Within SevenNet-l3i5 (machine-learned potential), rhombohedral MgHfO3 (magnesium hafnium oxide) (space group R-3) is found to have a V/N of 11.7 Å³ per atom. A substitutional I impurity at the Se site in tetragonal Mg2CuGaSe4 (magnesium copper gallium selenide) (space group I-42m) (1 in 20) was studied in r²SCAN+D3(BJ)-ATM (remark: doubtful: it includes the strain energy of another functional's geometry), where its substitutional energy equals 1.62 eV. A neutral missing In atom (site 3 of 4) in triclinic In4GaAl3Sb8 (indium gallium aluminum antimonide) (space group P1) (32-atom cell) was studied in PBEsol, where its mean outward NN displacement Δr around the defect equals -0.477 angstrom and its max. displacement of host atoms equals 0.586 angstrom. Within PBEsol, tetragonal Rh-Pt-Ni-Al compound RhPtNiAl3 (space group P4mm) is found to have a V/N of 13.1 Å³ per atom. Within r2SCAN, a (100)-oriented film of Mn2ZrGe2 (manganese zirconium germanide) (about 8 Å thick (on the ordered crystal's own axes), with Fe for the outermost Mn) (remark: doubtful) is found to have an electron work function of 4.45 eV. orthorhombic Ni-Al compound Ni4Al (space group Imma) was studied in EAM (force field), where its lowest optical-branch frequency at the BZ center (negative for an imaginary mode) equals -46.96 1/cm. Within PBEsol, a substitutional Ag impurity at the Zn site in rhombohedral Sc-Ir-Pd-Zn compound Sc4Ir2PdZn (space group R-3m) (1 in 4) is found to have an electronic density of states near the Fermi level (within about 0.4 eV) of 0.561 states/eV per atom. Within PET-OMat-S (machine-learned potential), orthorhombic V-W-Ru compound V3WRu2(010) surface (space group Cmmm) (19.1 Å film) is found to have a surface energy σ of 2.84 J m⁻². Within PBEsol, tetragonal Sr-Ca-Au compound SrCa2Au (space group P4mm) (remark: without LO-TO splitting) is found to have a highest Γ-point phonon frequency of 170 1/cm. Within HSE06, the (010) surface plane of orthorhombic SrCuCo2F8 (strontium copper cobalt fluoride) (space group Cmmm) (7.2 Å film) is found to have a conduction band minimum below the vacuum level of 4.94 eV. Within r2SCAN, hexagonal La-Co-Ga-Sn compound La3CoGa3Sn2(10-10) surface (space group P-62m) (19.2 Å film) is found to have an electron work function of 3.06 eV. Within HSE06, a substitutional Hg impurity at the Tl site (3-fold site) in orthorhombic Tl3NbO4 (thallium niobium oxide) (space group Imm2) (1 in 12) is found to have a theoretical widest gap in the density of states around EF of 1.580 eV, a theoretical occupied-unoccupied gap of 1.329 eV, a total magnetization of the cell of 1 Bohr magnetons and a maximum local spin moment of 0.195 Bohr magnetons.